Simulation summary

## Ga2Se3 (space group P-3m1)
r²SCAN+rVV10 results
magnetic moment: 0.0 μB per atom

## Sc8Pd2Pt (space group C2/m)
r²SCAN results
remark: the magnetic order is undecided
magnetic moment: 0.1 μB per atom

## NaGaGe2O6 clinopyroxene
HSE06 results
magnetic moment: 0.0 μB per atom

## BaSiN2 (space group Cmce)
r²SCAN+rVV10 results
magnetic moment: 0.0 μB per atom

## Pr3Si6N11 (space group P4bm)
r²SCAN+rVV10 results
remark: 4f moments left out
magnetic moment: 0.0 μB per atom

## Ca6AuIn2 (space group P-62m)
r²SCAN results
magnetic moment: 0.2 μB per atom

## Y3PdSn3 (space group C2/m)
r²SCAN results
magnetic moment: 0.0 μB per atom

## Al2BiSb (space group I-42d)
HSE06+D3 results
magnetic moment: 0.0 μB per atom

## Pb3SnS4 (space group Pm-3m)
r²SCAN+rVV10 results
magnetic moment: 0.0 μB per atom

## GdCl3 (space group Cmcm)
r²SCAN results
remark: the magnetic order is undecided
magnetic moment: 1.8 μB per atom
measured: GdCl3 (P63/m): saturation moment per atom 1.75 μB

## ErMn2O5 (space group Pbam)
HSE06 results
remark: 4f moments left out
magnetic moment: 0.0 μB per atom

## CaSiP2 (space group I-42d)
r²SCAN results
magnetic moment: 0.0 μB per atom